First-principles data

compound & space group & theory & result \\
\hline
tetragonal Pd$_{4}$CuAg$_{3}$ & I4/mmm & r2SCAN & reflectivity at 450 nm 51 %; reflectivity at 550 nm 58 %; reflectivity at 633 nm 61 %; reflectivity at 650 nm 61 % \\
cubic Fr$_{2}$TlCeF$_{6}$ & Fm$\bar{3}$m & r2SCAN+U & formation energy -3.28 eV/atom \\
MgZn2-type CaAl$_{2}$ & - & r2SCAN & number of 3p electrons per aluminum atom in filled states 2.5; DOS-weighted average of E − E$_{F}$ over occupied Al 3p states -2.86 eV \\
tetragonal LaMgSn$_{6}$ & P4/mmm & r2SCAN & interband contribution to ε$_{2}$ at 0.5 eV 123; interband contribution to ε$_{2}$ at 0.75 eV 97; interband contribution to ε$_{2}$ at 1 eV 76; interband contribution to ε$_{2}$ at 1.25 eV 62; interband contribution to ε$_{2}$ at 1.5 eV 39; interband contribution to ε$_{2}$ at 2 eV 26 \\
NaBi3O4Br2 & Amm2 & r2SCAN & volume per atom 19.7 Å3/atom \\
LaAg3In2 & Cmmm & r2SCAN & main component V$_{zz}$ of the EFG tensor at La 4.25 ×10²¹ V/m²; La quadrupolar asymmetry parameter η$_{Q}$ 0.32; size of the La NMR quadrupolar coupling C$_{Q}$ 21.1 MHz; max. NQR freq. (La) 4.49 MHz; main component V$_{zz}$ of the EFG tensor at In 5.03 ×10²¹ V/m²; In quadrupolar asymmetry parameter η$_{Q}$ 0.18 \\
monoclinic Mg$_{5}$Ti$_{13}$O$_{30}$ & Cm & r2SCAN+U & first-order pressure coefficient of the electronic gap -15.3 meV/GPa; theoretical slope of E$_{g}$ versus the natural logarithm of volume 2.67 eV; bulk modulus (K) 174 GPa \\
hexagonal MgIn$_{2}$Ga$_{6}$ & P6/mmm & r2SCAN & wavelength of the dip in R(λ) 530 nm; reflectivity at the dip 70 % \\
Mn11Si5 & Pm-3m & r2SCAN & shear modulus 101 GPa; E-modulus 261 GPa; negative ratio of transverse to axial strain 0.30; density 6.96 g/cm3; bulk modulus (K) 214 GPa; universal anisotropy index (5G_V/G$_{R}$ + K$_{V}$/K$_{R}$ − 6) 1.2 \\
monoclinic VZn & P2$_{1}$/m & r2SCAN & resistivity–mean free path product along the worst axis 61.3 ×10⁻¹⁶ Ω m² \\
monoclinic KAlGe$_{3}$O$_{8}$ & Cm & r2SCAN & distance between the nearest germanium and oxygen atoms 1.80 Å; distance between the nearest aluminum and oxygen atoms 1.87 Å; distance between the nearest potassium and oxygen atoms 2.81 Å \\
trigonal PGO (Pb$_{5}$Ge$_{3}$O$_{11}$) & P3 & r2SCAN & hole effective mass m$_{h}$* in the (001) plane 13 m₀ \\
Dy(SO4)F & Pnma & r2SCAN & distance between the nearest sulfur and oxygen atoms 1.45 Å; distance between the nearest dysprosium and fluorine atoms 2.18 Å \\
monoclinic K$_{3}$NaPa$_{2}$Te$_{6}$ & C2/m & r2SCAN+rVV10 & effective mass of conduction electrons along a direction inclined 6° to the reciprocal lattice vector a* 14 m₀; m$_{e}$* at 6° from c 18 m₀; electron effective mass m$_{e}$* along the b direction 22 m₀ \\
rhombohedral diyttrium tritelluride (Y$_{2}$Te$_{3}$) & R$\bar{3}$ & r2SCAN+rVV10 & volume per atom 35.5 Å3/atom \\
monoclinic RbAuPSe$_{2}$S & C2/m & r2SCAN+rVV10 shifted to the HSE06 gap & long-wavelength limit of the optical refractive index n$_{∞}$ 2.41; electronic dielectric constant 5.79; refractive index at a wavelength of 589 nm 2.64; double refraction at long wavelengths 0.148; 589 nm birefringence 0.378; direct absorption onset at α = 1 μm⁻¹ 2.18 eV \\